First-principles data

When a complex of sulfur on the oxygen site and nitrogen on the oxygen site in OZn is calculated with HSE06 hybrid DFT (remark: N_O–S_O can rearrange into a lower defect), the magnetic moment (q = +3) is 0 μB, the magnetic moment (q = +2) is 1 μB, the magnetic moment (q = +1) is 0 μB, the magnetic moment (q = 0) is 1 μB and the magnetic moment (q = -1) is 0 μB.

When nitrogen on the oxygen site in hexagonal La₂O₃ in P3̄m1 is calculated with HSE06 hybrid DFT (remark: the host may rearrange around N_O(+5); N_O(+5) may not be converged), the magnetic moment (q = +5) is 0 μB.

When a complex of magnesium on the aluminum site and gallium on the aluminum site in corundum (Al₂O₃) is calculated with HSE06 hybrid DFT, the magnetic moment (q = +1) is 2 μB, the magnetic moment (q = 0) is 1 μB and the magnetic moment (q = -1) is 0 μB.

We ran HSE06 hybrid DFT on a complex of lithium at an interstitial site and a vacancy in Si (remark: the atom fills the vacancy; another spin is within 0.1 eV) and found that its magnetic moment (q = 0) is 3 μB and its magnetic moment (q = -1) is 2 μB.

We ran HSE06 hybrid DFT on a complex of zinc on the gallium site and selenium on the arsenic site in AsGa and found that its magnetic moment (q = 0) is 0 μB.

We ran HSE06 hybrid DFT on C on N's site next to interstitial H in Si2N2O in Cmc21 (remark: C_N–H_i(-2) is lower with its parts further apart) and found that its magnetic moment (q = -2) is 0 μB.

We ran HSE06 hybrid DFT on a complex of yttrium on the calcium site and sodium on the calcium site in fluorite CaF₂ (remark: the host may rearrange around Na_Ca–Y_Ca(-2)) and found that its magnetic moment (q = -2) is 0 μB.

When a complex of the nitrogen vacancy and germanium on the aluminum site in AlN is calculated with HSE06 hybrid DFT (remark: a lower state of Ge_Al–v_N(-3) may be missing), the magnetic moment (q = -3) is 1 μB.